DFT results

[HSE06-D3(BJ)//r²SCAN+rVV10 with a CCSD(T) cluster correction] H-terminated Si(111) with one H per top-layer Si atom, etch step (*Si)3SiH + Cl2(g) → (*Si)3SiCl + HCl(g) (Cl2 replacing H), lateral cell area of 1.15 nm² (remark: not checked against measurements): energy of adsorption before the reaction step (negative if bound) = -0.16 eV, ΔE (separated reactants → separated products) = -2.82 eV, reaction energy from the separated reactants to the adsorbed products, before desorption = -2.94 eV, desorption energy of the volatile product = 0.12 eV
[HSE06-D3(BJ)//r²SCAN+rVV10] α-cristobalite SiO2(101) terminated by 4.9 non-geminal single silanol groups per nm², reaction O-W(NtBu)2(NMe2)* + H2O → O-W(NtBu)2(OH)* + HNMe2 (co-reactant's ligand exchange; following O-H* + W(NtBu)2(NMe2)2 → O-W(NtBu)2(NMe2)* + HNMe2; the grafted W is bonded to one O of the surface), 1.63 nm² slab cell (remark: not checked against measurements): energy of adsorption before reaction, with negative values for bound states = -0.73 eV, energy of the separated products relative to the separated reactants = 0.18 eV, energy of the separated products relative to the separated reactants, at the best site found = 0.02 eV, reaction energy from separated reactants to adsorbed products, before desorption = -0.70 eV, desorption energy of the gas-phase product = 0.88 eV